Calculated properties

Measurements on ZnTe (F-43m) find an electronic permittivity of 7.28 (300 K). According to PBE, ZnTe (remark: doubtful) has an average electronic part of the relative permittivity of 9.126.
According to r2SCAN, K₂Mn₃PdO₆ [R3̄m] has a magnetic moment per atom of 0.9 μB per atom.
According to r2SCAN, Pd2Ni2SiGe3 [Pm] has a formation energy of -0.4 eV atom⁻¹.
According to PBE0@PBE, In₇GaTe₄Se₄ [Pm] (remark: doubtful: a single step from semilocal orbitals may not be sound here) has a theoretical lowest direct bandgap of 1.257 eV.
At the HSEsol level, Sc2CS [P3m1] (-2.25% biaxial strain in the (0001) plane) shows a theoretical lowest direct bandgap of 1.908 eV.
According to PBEsol, TaNbW2 [C2/m] (C2/m order with 67% unlike pairs) has a density of 16.15 g cm⁻³, a mean nearest-neighbour (NN) spacing of 2.752 Å, a unit-cell edge length a of 5.563 Å, a unit-cell edge length b of 9.076 Å, a unit-cell parameter c of 5.541 Å and a conventional unit-cell parameter β of 109.4 deg.
Experiment gives WC (P-6m2) a formation enthalpy of -38 kJ/mol (298 K). According to PET-OMat-S (machine-learned potential), WC [P6₃mc] has a formation energy of 0.5 eV atom⁻¹.
According to rev-vdW-DF2, InNbSe₂Te₂ [P6̄m2] has a density of electronic states g(E) within roughly 0.2 eV on either side of the Fermi level of 1.141 states/eV per atom.
Measurements on MgO2 (Pa-3) find a density of 3.3 g/cm³. According to PBE, MgO₂ [P4₂/mnm] has a density of 2.643 g cm⁻³, a mean nearest-neighbour (NN) spacing of 1.995 Å, a unit-cell edge length a of 4.764 Å, a unit-cell parameter c of 3.118 Å and a shortest interatomic distance involving Mg of 1.995 Å.
At the PBEsol level, Ta₅Nb [P2/m] (-1.2% strain applied along the [001] axis) shows a first-shell Ta bond distance (max.) of 3.307 Å and a ⟨ε⊥⟩ of 0.417 %.
At the PBEsol level, an isolated sheet of Pb₂Sn₂I₇Br (+1% equibiaxial in-plane strain) (remark: doubtful) shows an electron affinity χ of 4.0 eV.
At the PBEsol level, SnCdSeTe [P4/mmm] (at the lattice parameters of SnGeSeTe) shows a mean nearest-neighbour (NN) spacing of 2.949 Å and an average Cd-site bond length (6 nearest neighbors) of 2.980 Å.